First-principles data

When the (100) surface of YbRu2Ge2 (space group I4/mmm) (8.4 Å film) is calculated with DFT-r2SCAN, the γ$_{surf}$ is 1.91 J m-2.

When Ti substituting for Zn in Cu2ZnGeTe4 (space group I-42m) (1 in 4) is calculated with vdW-DF2 (remark: doubtful), the net μ$_{spin}$ per cell is 0.496 μB and the largest local magnetic moment (spin contribution) is 0.389 μB.

We ran HSEsol on Ti$_2$PdAl$_8$ (space group P4/mmm, #123) and found that its average DOS within approximately ±0.4 eV of the Fermi level is 0.368 states/eV per atom.

When La$_2$Cu$_4$AsP$_3$ (space group Amm2, #38) is calculated with DFT-r2SCAN, the ΔH$_f$ is -0.82 eV/atom.

We ran DFT-HSE06 on the (010) surface of Pd4Au3 (space group Immm) (7.9 Å film) and found that its E$_{vac}$ − E$_F$ is 5.22 eV.

We ran DFT-r2SCAN on SrTiIr (space group P4/nmm, #129) and found that its unit cell dimension a is 4.276 angstrom, its cell length c is 8.412 angstrom, its crystal density is 7.077 g/cc, its ⟨d$_{NN}$⟩ is 2.801 angstrom and its minimum atomic pair distance r$_{min}$ is 2.528 angstrom.

When the (001) facet of ScNiGa$_2$ (space group Cmcm, #63) (12.8 Å film) is calculated with BEEF-vdW (remark: doubtful: it includes the strain energy of another functional's geometry), the γ$_{surf}$ is 1.61 J m-2.

When a neutral O-site vacancy (site 5 of 6) in Bi$_4$V$_2$O$_{11}$ (space group P$\bar{1}$, #2) (34-atom cell, from the pure elements) is calculated with DFT-HSE06, the defect formation enthalpy ΔH$_f$ is 2.77 eV.

When a Ta-for-In substitution in Ni3Sn-type Ti$_3$In (1 in 6) is calculated with DFT-r2SCAN, the unit cell dimension a is 5.896 angstrom, the cell length c is 4.775 angstrom, the average bond length at the dopant site (12 nearest neighbors) is 2.895 angstrom and the relative variation of the volume per atom is -0.044 %.

When a neutral N vacancy (next to 3 Mo, 2 Ta and 1 W) in TaWMo2N4 (space group C2) (24-atom cell) is calculated with DFT-HSE06, the average DOS within approximately ±0.4 eV of the Fermi level is 0.309 states/eV per atom.

We ran DFT-r2SCAN on Ni substituting for Pd in Y2Pd2In (space group P4/mbm) (1 in 12) and found that its unit cell dimension a is 7.716 angstrom, its cell length c is 3.662 angstrom, its average bond length at the dopant site (9 nearest neighbors) is 2.888 angstrom and its relative variation of the volume per atom is -0.802 %.

We ran DFT-r2SCAN on the (100) facet of Tl$_2$ZnSnSe$_4$ (space group I$\bar{4}$2m, #121) (4.0 Å film) and found that its ionization potential (IP) is 5.74 eV.

We ran PET-OMat-S (machine-learned potential) on the (0001) surface of Cu2Sn3 (space group P63/mmc) (12.6 Å film) and found that its γ$_{surf}$ is 0.60 J m-2.

We ran rev-vdW-DF2 on the (110) facet of TiTa$_4$Nb$_5$ (space group P4/mmm, #123) (9.3 Å film) and found that its average DOS within approximately ±0.2 eV of the Fermi level is 1.450 states/eV per atom.

When PdNiSb4 (space group P21/c) is calculated with DFT-r2SCAN, the average distance d$_{avg}$ from Ni to the 6 nearest atoms is 2.596 angstrom.

We ran DFT-PBEsol on zirconium monogermanide (space group Cmcm, #63) and found that its average DOS within approximately ±0.2 eV of the Fermi level is 0.323 states/eV per atom and its mean carrier speed at the Fermi energy is 4.084 10⁵ m/s.

We ran MS-B86bl on a Nb-for-vanadium substitution in TiV$_2$Si$_6$ (space group C222, #21) (1 in 8) (remark: doubtful: it includes the strain energy of another functional's geometry) and found that its ΔE$_{sub}$ is -0.14 eV.

We ran DFT-HSE06 on the (001) facet of VTaO$_4$ (space group P2$_1$/c, #14) (7.5 Å film) and found that its ⟨d$_{NN}$⟩ is 1.911 angstrom, its distance between the top and bottom atomic planes of the slab is 6.597 angstrom and its minimum atomic pair distance r$_{min}$ is 1.844 angstrom.

When Si substituting for Sb in InSb (space group P3m1) (1 in 18) is calculated with BEEF-vdW (remark: doubtful), the ΔE$_{sub}$ is 1.11 eV.

When a neutral native In interstitial in ordered InSe$_{0.75}$S$_{0.25}$ (space group Imm2, #44) (32-atom cell) is calculated with rVV10 (remark: doubtful: the cells may differ in a second way, such as a distortion that only some of them made, so their differences needn't come from the stated change), the theoretical largest eigenvalue gap in the neighborhood of the Fermi level is 0.228 eV.

When HfZr2Pt2Se10 (space group C2/m) is calculated with rev-vdW-DF2, the energy relative to the composition-weighted average of Hf$_3$Pt$_2$Se$_{10}$ and Zr$_3$Pt$_2$Se$_{10}$ in their C2/m forms is -0.081 meV atom⁻¹.

We ran DFT-r2SCAN on a Ga-for-Zn substitution (site 2 of 4) in Mg$_3$AuZn$_8$ (space group R3m, #160) (12.5% Ga) and found that its average DOS within approximately ±0.4 eV of the Fermi level is 0.228 states/eV per atom.

When the (110) surface of MgZnSe2 (space group I-42d) (8.2 Å film) is calculated with DFT-r2SCAN, the γ$_{surf}$ is 0.47 J m-2.

When a neutral Pb-on-Se antisite (next to 4 Pb and 2 Sn) in Pb$_4$SnSe$_2$Te$_3$ (space group Cm, #8) (30-atom cell) is calculated with DFT-PBEsol, the theoretical energy separation between the highest filled and lowest empty states is 0.000 eV.